Calculated properties

an intact Al–O bond close to the Al2O3/In0.5Ga0.5As(001) interface with As termination (1.0 Å into the amorphous Al2O3 from interface 1, the upper As-terminated (001) face of In0.5Ga0.5As against Al2O3, total charge 0, reaction: Al-O + NH3 → Al-NH2 + H-O) was studied in r2SCAN + harmonic transition-state theory (remark: one path at one site in one model; the bonds that change differ from those named; an end point may not be fully relaxed; the products have a lower arrangement; only H's modes are counted; no tunnelling; not checked against measurements), where its kinetic isotope effect on the reverse rate, hydrogen over deuterium (at 125 °C) equals 3.1 and its kinetic isotope effect on the reverse rate, hydrogen over deuterium (at 400 °C) equals 2.2.